First-principles data

| formula | space group | case | method | remark | surface energy per unit area [J/m^2] |
|---|---|---|---|---|---|
| HfPdCu(110) surface | I4mm | thickness t = 9.5 Å | AM05 | doubtful: it includes the strain energy of another functional's geometry | 1.93 |
| LaSeF (lanthanum fluoride selenide) | P6$_{3}$/mmc | (11$\bar{2}$0) slab, thickness t = 6.3 Å | DFT-LDA | doubtful: it includes the strain energy of another functional's geometry | 1.07 |
| Rb2HgGeSe4 | I-42m | (001) surface, 6.9 Å film | HSE | doubtful: it includes the strain energy of another functional's geometry | 0.53 |
| Zr2Ni2GeSb | I-42d | (110) surface, 8.4 Å film | r2SCAN+rVV10 | - | 1.87 |
| Ru$_{2}$IrCuAl$_{2}$(110) surface | P4/mmm | thickness t = 8.4 Å | BEEF-vdW | - | 2.08 |
| BaMgS$_{2}$(100) surface | Pnma | thickness t = 10.7 Å | r²SCAN | - | 0.64 |
| Ni$_{4}$Zn(110) surface | I4/m | thickness t = 11.8 Å | optPBE-vdW | doubtful: it includes the strain energy of another functional's geometry | 2.41 |
| KSmS$_{2}$(11$\bar{2}$0) surface | R$\bar{3}$m | thickness t = 4.1 Å | r²SCAN | - | 0.54 |
| Hf$_{4}$TiN$_{5}$(110) surface | I4/m | thickness t = 10.0 Å | r2SCAN+D3(BJ) | - | 2.85 |
| TiGa$_{2}$F$_{8}$(010) surface | C2/m | thickness t = 10.3 Å | HSE | - | 0.32 |
| Hf$_{4}$TiC$_{5}$(100) surface | I4/m | thickness t = 7.2 Å | rev-vdW-DF2 | doubtful: it includes the strain energy of another functional's geometry | 2.78 |
| CaPt$_{3}$Si(100) surface | I4mm | thickness t = 4.0 Å | N12 | doubtful: it includes the strain energy of another functional's geometry | 1.33 |
| Sr$_{2}$FeReO$_{6}$ (SFRO) | I4/m | (100) slab, thickness t = 8.3 Å | r2SCAN+rVV10 | doubtful: it includes the strain energy of another functional's geometry | 1.51 |
| BaPdInGa(11$\bar{2}$0) surface | R3m | thickness t = 6.7 Å | optB88-vdW | doubtful: it includes the strain energy of another functional's geometry | 0.76 |
| BeCdO$_{2}$(110) surface | I$\bar{4}$2d | thickness t = 9.8 Å | DFT-LDA | doubtful: it includes the strain energy of another functional's geometry | 1.52 |
| CaTiF$_{6}$ (calcium hexafluorotitanate) | Fm$\bar{3}$m | (001) slab, thickness t = 16.5 Å | SOGGA | doubtful: it includes the strain energy of another functional's geometry | 0.28 |
| ZrTi$_{2}$WN$_{2}$(010) surface | Amm2 | thickness t = 13.8 Å | DFT-LDA | doubtful: it includes the strain energy of another functional's geometry | 2.43 |
| YbAuSb(10$\bar{1}$0) surface | P6$_{3}$mc | thickness t = 12.1 Å | GGA-PBEsol | - | 1.03 |
| MgLa$_{2}$Y(100) surface | I$\bar{4}$m2 | thickness t = 7.4 Å | HSE | doubtful: it includes the strain energy of another functional's geometry | 0.78 |
| In2GaAlTe4 | I-42m | (100) surface, 8.3 Å film | HISS | doubtful: it includes the strain energy of another functional's geometry | 0.14 |
| CaMg$_{2}$S$_{3}$(010) surface | Immm | thickness t = 5.4 Å | HISS | doubtful: it includes the strain energy of another functional's geometry | 0.39 |
| LaZr$_{2}$Ir$_{2}$(100) surface | I4/mmm | thickness t = 6.8 Å | BEEF-vdW | doubtful: it includes the strain energy of another functional's geometry | 1.62 |
| BiO$_{2}$ (bismuth dioxide) | C2/c | (001) slab, thickness t = 6.6 Å | SevenNet-0 (machine-learned potential) | - | 0.61 |
| BeP2 | P21/c | (100) surface, 7.9 Å film | HSE | - | 0.76 |
| SrAg5Se4 | Immm | (100) surface, 6.3 Å film | HSE | doubtful: it includes the strain energy of another functional's geometry | 0.38 |
| Rh$_{2}$NiZn$_{3}$(10$\bar{1}$0) surface | P$\bar{3}$m1 | thickness t = 7.2 Å | HSE | doubtful: it includes the strain energy of another functional's geometry | 2.05 |
| Zr2AlC | R-3m | (11-20) surface, 6.6 Å film | r2SCAN+SOC | doubtful: it includes the strain energy of another functional's geometry | 2.18 |
| Mg$_{4}$PtSi$_{2}$(11$\bar{2}$0) surface | R$\bar{3}$m | thickness t = 11.0 Å | r2SCAN+SOC | doubtful: it includes the strain energy of another functional's geometry | 0.98 |
| SrPtZn(11$\bar{2}$0) surface | P6$_{3}$/mmc | thickness t = 8.7 Å | AM05 | - | 1.16 |
| RbKCd$_{2}$As$_{2}$(11$\bar{2}$0) surface | P$\bar{3}$m1 | thickness t = 9.0 Å | r2SCAN+SOC | doubtful: it includes the strain energy of another functional's geometry | 0.45 |
| Ir$_{2}$Ni(001) surface | I4/mmm | thickness t = 10.8 Å | PET-OMat-S (machine-learned potential) | - | 2.88 |
| CaScZnGa(110) surface | F$\bar{4}$3m | thickness t = 7.3 Å | r²SCAN | - | 0.97 |